DFT results

At the CCSD(T)//ωB97X-D3(BJ) level, dissociative electron ionisation of an isolated AsHF molecule into AsH⁺, atomic fluorine and 2 outgoing electrons (remark: not checked against measurements) shows a thermochemical threshold energy at 0 K of 13.73 eV.

At the r2SCAN with HSE06 band edges + a polaron self-interaction correction level, the point defect Sr(In) in zinc indium gallium oxide (ZnInGaO4) in R3m, no. 160 (growth conditions chosen to minimise the dopant's formation energy, chemical potentials of -5.3 eV (Sr) and -2.98 eV (In) referenced to the elements) (remark: not checked against measurements) shows a formation energy with Fermi level at valence band top (charge 0) of 2.70 eV.

At the HSE06-D3//r2SCAN+rVV10 level, trifluoroacetylacetone (enol) adsorbed on amorphous SiO2 with 4.1 OH per nm² (molecular adsorption, coverage 0.69 nm⁻²) (remark: the same calculation in r2SCAN+rVV10 missed its lab check; one small patch, and a learned potential made the glass; the surface is metastable, as it has a lower form) shows an adsorption energy (negative if bound) of -0.99 eV.

According to RPBE ΔSCF on r2SCAN+rVV10 geometries, an N atom (bonded to 2 H and N, and to Ru of the surface) of intact adsorbed N2H4 on (2×2)-O/Ru(0001) (0.25 ML, hcp hollow) (surface coverage 0.99 nm⁻²) (remark: not checked against measurements) has a core-level N 1s binding-energy shift (relative to N bonded to 2 H and N in gaseous N2H4, after adding the adsorbate-free surface's work function) of -0.46 eV.

According to transition-state theory on rev-vdW-DF2//r2SCAN+rVV10, tetrakis(ethylmethylamido)hafnium adsorbed on a-Al2O3 (7.2 OH/nm²) (2.22 nm² supercell) (remark: not checked against measurements; includes a surface proton's move; one patch of a glass that a learned potential made; the slab has a lower form) has a Arrhenius activation energy of molecular desorption (250 °C) of 1.21 eV, a log10 of the rate constant of molecular desorption in s⁻¹ (150 °C) of 8.0, a log10 of the rate constant of molecular desorption in s⁻¹ (250 °C) of 10.7 and a log10 of the rate constant of molecular desorption in s⁻¹ (350 °C) of 12.6.

According to r2SCAN+rVV10, the band of the antisymmetric Hf-F stretch of F bonded to three Hf (mixed with the Hf-F stretch of F bonded to two Hf; 3 modes per cell) on fluorinated monoclinic HfO2(-111), with 18.3 F per nm² (1.3 nm² cell) (remark: not checked against measurements) has an infrared intensity (per cell, field normal to the surface) of 4.6 km/mol.

At the transition-state theory on rev-vdW-DF2//r2SCAN+rVV10 level, the reaction MoO2(acac)2 → MoO(acac)2* + O* (MoO2(acac)2 = bis(acetylacetonato)dioxomolybdenum) on clean Mo(110) surface (surface cell area 1.54 nm², p = 10 Pa) (remark: this method missed its lab check on sticking probabilities; a higher saddle may lie on the way; a lower path may exist; a structure isn't fully relaxed; an unconfirmed saddle; other bonds change too; the adsorbed molecule has a nearly broken bond; with estimated vibrations) shows a log10 of the net rate per site in s⁻¹, ignoring competing reactions (150 °C) of 4.2, a log10 of the net rate per site in s⁻¹, ignoring competing reactions (250 °C) of 4.1, a log10 of the net rate per site in s⁻¹, ignoring competing reactions (350 °C) of 4.1 and a log10 of the net rate per site in s⁻¹, ignoring competing reactions (450 °C) of 4.0.

At the DFT-r2SCAN level, a single N-for-O substitution in an amorphous oxide with cation composition In:Ga:Zn = 2:1:2 (host O site with Zn/Ga/In/In neighbours originally at 1.88/2.07/2.16/2.34 Å) (remark: a learned potential made the glass; not checked against measurements, and a related check on crystals missed; a single hole may be bound too weakly; one site in one model) shows a transition level below conduction band (+1/0) of 0.60 eV, a transition level below conduction band (0/-1) of 0.52 eV, a transition level above valence band (+1/0) of 0.56 eV and a transition level above valence band (0/-1) of 0.64 eV.

At the rev-vdW-DF2 level, Ti(CH3)2Cp adsorbed on Si/Ti-terminated C54-TiSi2(131) (axes a < b < c) shows a shortest bond from adsorbate Ti to surface Si of 2.59 Å, a shortest bond from adsorbate Ti to surface Ti of 2.96 Å, a shortest bond from adsorbate C to surface Ti of 2.24 Å, a shortest bond from adsorbate H to surface Ti of 2.04 Å, a shortest bond from adsorbate C to surface Si of 1.97 Å and a longest Ti-C bond length within the adsorbate of 2.57 Å.

At the RPBE level, the (22-45) TB in WC-type TaN (remark: not checked against measurements; a lower structure may exist) shows a grain boundary energy of 2.731 J/m².

According to DFT-r2SCAN, In-La co-doped wurtzite AlN with 4.17% In and 4.17% La on the cation sites (cell and ions relaxed to zero stress, one Al44In2La2N48 SQS cell, single ferroelectric domain) (remark: not checked against measurements) has a piezoelectric constant e33 of 1.42 C/m², a piezoelectric constant e31 of -0.56 C/m², a piezoelectric constant e15 of -0.39 C/m² and a piezoelectric constant e31,f of a clamped film of -0.99 C/m².

At the rev-vdW-DF2 level, the reaction Al(CH3CH(CH2)CH3)2(EtCp)* → Al(CH3CH(CH2)CH3)2* + (EtCp)* on Al/Ir-terminated IrAl(110) (remark: this method missed its lab check; no saddle was found on the path) shows an energy of the proposed path's top above the adsorbed reactant of 0.53 eV and an energy of the proposed path's top relative to the gas-phase reactant of -2.83 eV.

According to HSE06 ΔSCF on r2SCAN geometries, an In atom (neighbours O at 2.05, 2.10, 2.11, 2.16, 2.25 and 2.36 Å; nearest metal Ga at 3.00 Å) in amorphous In-Ga oxide (In:Ga = 1:5) (defect-free, quenched sample 1) (remark: not checked against measurements; a learned potential made the glass) has a core-level In 3d binding-energy shift (relative to its element's mean in the defect-free film) of -0.39 eV.

According to harmonic transition-state theory on optB88-vdW//rev-vdW-DF2, WOCl* → WCl* + O* on W(110) (remark: the same calculation in rev-vdW-DF2 missed its lab check on barriers) has a log10 of the forward rate constant in s⁻¹ (200 °C) of 2.9, a log10 of the forward rate constant in s⁻¹ (300 °C) of 4.8, a log10 of the forward rate constant in s⁻¹ (400 °C) of 6.1 and a log10 of the backward rate constant in s⁻¹ (300 °C, per site at unit coverages) of 4.7.

At the DFT-HSE06 level, the point defect B(i) in calcium fluoride (CaF2) in Fm-3m, no. 225 (chemical potentials referenced to the elemental phases) (remark: a lower state may be missing; not checked against measurements) shows a formation energy with Fermi level in mid gap of 3.09 eV, a most stable charge with Fermi level in mid gap of 3 e, a formation energy with Fermi level at valence band top (charge +3) of -11.08 eV, a formation energy with Fermi level at valence band top (charge +1) of 0.37 eV, a formation energy with Fermi level at valence band top (charge 0) of 6.96 eV and a formation energy with Fermi level at valence band top (charge -1) of 14.10 eV.

According to transition-state theory on ωB97M-V//r2SCAN+rVV10, the reaction Si2H6(g) + H* → SiH3* + SiH4(g) (exchange with a surface group; the molecule's Si atom gives one of its own H atoms to the leaving group, and takes the surface's) at a surface Si atom at a step's edge on H-covered Si(001)-2×1 with unrebonded SB steps (4.73 nm² cell) (remark: not checked against measurements) has a log10 of the rate of crossing the barrier in s⁻¹ (from the gas at 1 Torr, per free site, 400 °C) of -8.1, a log10 of the rate of crossing the barrier in s⁻¹ (from the gas at 1 Torr, per free site, 600 °C) of -5.6, a log10 of the rate of crossing the barrier in s⁻¹ (from the gas at 1 Torr, per free site, 800 °C) of -4.0, a log10 of the rate of crossing the barrier in s⁻¹ (from the gas at 1 Torr, per free site, 1000 °C) of -2.9, a log10 of the rate constant of crossing the barrier in s⁻¹ (from the adsorbed state, 400 °C) of -0.8 and a log10 of the rate constant of crossing the barrier in s⁻¹ (from the adsorbed state, 600 °C) of 2.2.

According to ωB97M-V//r2SCAN+rVV10, the reaction La(acac)3* → La vacancy + La(acac)3(g) at a top La atom (originally bonded to 9 F) on (0001) facet of LaF3 (1.33 nm² surface cell) (remark: not checked against measurements; a state may be metastable) has a desorption energy of the etch product of 5.38 eV.

At the DFT-r2SCAN level, an O atom (neighbours Ga at 1.84 Å (which has 3 O), Ga at 2.02 Å (5 O), In at 2.05 Å (5 O); 2.91 Å from the defect) at an O vacancy holding one H (charge -1; as H on metal; the missing O was bonded to 2 In and 1 Ga; nearest metals Ga at 1.9 Å, In at 2.2 Å, In at 2.5 Å, In at 3.5 Å and In at 3.7 Å) in a-In–Ga–Zn–O with cation ratio In:Ga:Zn = 3:1:1 (remark: such values missed their lab check; a learned potential made the glass; it may ionize in a larger cell; metals trap two of the electrons, and in HSE06 such forms are almost never as stable as charge +1) shows a quadrupole coupling C_Q of ¹⁷O of 4.90 MHz and a field-gradient asymmetry η of 0.32.

According to CCSD(T)//ωB97X-D3(BJ), the dissociation of POBr into PO and Br in the gas phase (remark: not checked against measurements) has a bond dissociation energy at 0 K of 3.01 eV.

According to PBEsol on r2SCAN+rVV10 geometries, a free-standing (111) film of 3 cation layers cut from polar orthorhombic (Pca21) ZrO2 (polar axis c, 1×2 cell, with 1 × (O²⁻ added on the positive face and O²⁻ taken off on the negative face) per 92 Å² cell) (remark: not checked against measurements) has a surface energy (mean of both faces) of 1.21 J/m², an energy relative to the bulk monoclinic (P21/c) phase of 626.2 meV per cation, an energy of the crystal that it was cut from relative to the bulk monoclinic (P21/c) phase of 52.3 meV per cation, an energy change from the bare film (per pair of charges put on the faces, negative if favorable) of -0.305 eV and a vacuum level at the polarization's positive face minus that at its negative face of 0.11 eV.

According to DFT-r2SCAN, interstitial O at the asymmetric 35.4° grain boundary (1 -4 1)/(-11 -4 5) (Σ27) in fcc Cu (site ranked 83 of 91 from the most stable by a learned potential, 1.23 solute atoms per nm²) has a shortest O-Cu distance of 1.92 Å, a Bader charge of the O solute of -1.12 e and a Voronoi volume of the O solute of 8.9 Å³.

At the DFT-r2SCAN level, a Zn atom (neighbours O at 1.98, 2.00, 2.04 and 2.05 Å; H at 2.03 Å; nearest metal Ga at 2.82 Å; 1.9 Å from the defect) at an O vacancy holding one H (charge 0; as H on metal; the missing O was bonded to 2 Ga and 1 Zn; nearest metals Zn at 1.9 Å, Ga at 1.9 Å, Ga at 2.3 Å, Zn at 3.3 Å and Ga at 3.3 Å) in amorphous Ga-Zn oxide (Ga:Zn = 1:1) (remark: not checked against measurements; a learned potential made the glass; the isotropic part lacks core polarization; this form is never the stable one in HSE06) shows an isotropic ⁶⁷Zn hyperfine coupling of 8.3 MHz, a principal ⁶⁷Zn hyperfine value (smallest in size) of 7.0 MHz, a principal ⁶⁷Zn hyperfine value (middle in size) of 7.5 MHz and a principal ⁶⁷Zn hyperfine value (largest in size) of 10.3 MHz.

At the DD-PBE0 level, O at an interstitial site in amorphous In-Ga-Zn oxide (In:Ga:Zn = 1:3:2 at. ratio) (at a site where it rests at charge 0 as a peroxide ion, with O bonded to Ga at 1.88 Å, Zn at 2.08 Å, and O bonded to Ga at 1.84 Å) (remark: a learned potential made the glass; not checked against measurements, and a related check on crystals missed; a single hole may be bound too weakly; one site in one model) shows an effective correlation energy U of -0.43 eV.

At the r2SCAN ΔSCF on r2SCAN+rVV10 geometries level, a surface Zn atom (bonded to 4 O; 1.3 Å below the adsorbate-free surface's top heavy atom; one of 2 alike) beside the adsorbed product of the step O-H* + AlCl3 → O-AlCl2* + HCl on hydroxylated w-ZnO(0001) with a bridging OH coverage of 5.6 nm⁻² (surface coverage 0.92 nm⁻²) (remark: its lab check passed, but had no case like this; the slab has an unscreened polarization field; the slab's own field lowers the top's lines by roughly 0.2 eV against the substrate's; its calibration, in a metal, may not carry over; the product may have lower forms) shows a core-level Zn 2p3/2 binding energy (from the vacuum level of the adsorbate-free surface, calibrated to one measured line) of 1024.50 eV.